We ran LDA on Sn<sub>5</sub>Ge<sub>3</sub> in Cm (+3% uniaxial strain along [010], other dimensions held) and found that its DOS within ~0.2 eV of E<sub>F</sub> is 0.096 states/eV per atom.

We ran PET-OMAD-S (machine-learned potential) on In<sub>5</sub>P<sub>2</sub>AsN<sub>2</sub> in Cm and found that its formation enthalpy is -0.02 eV per atom.

When Ag4CuPdIn2 in Pmm2 is calculated with WC, the DOS within ~0.2 eV of E<sub>F</sub> is 0.329 states/eV per atom.

We ran r²SCAN on ZrAgZnC<sub>2</sub> in I-4m2 (at 6 GPa) and found that its V/N is 17.9 A^3/atom.